DFT results

H-transfer step from adsorbed CH2CH to the Ru(10-15) surface, CH2CH* → C2H2* + H*
functional: harmonic transition-state theory on r2SCAN+rVV10//rev-vdW-DF2
remark: the same calculation in rev-vdW-DF2 missed its lab check on barriers
log10 of the forward rate constant in s⁻¹ at 200 °C: 9.5
log10 of the forward rate constant in s⁻¹ at 300 °C: 10.2
log10 of the forward rate constant in s⁻¹ at 400 °C: 10.6
log10 of the backward rate constant in site⁻¹ s⁻¹ at 300 °C and unit coverages: 3.4

MoO(C2H5)F3* → MoOF3* + C2H5* on Mo(110)
functional: harmonic transition-state theory on r2SCAN+rVV10//rev-vdW-DF2
remark: the same calculation in rev-vdW-DF2 missed its lab check on barriers
log10 of the forward rate constant in s⁻¹ at 200 °C: 7.9
log10 of the forward rate constant in s⁻¹ at 300 °C: 8.8
log10 of the forward rate constant in s⁻¹ at 400 °C: 9.5
log10 of the backward rate constant in site⁻¹ s⁻¹ at 300 °C and unit coverages: 2.9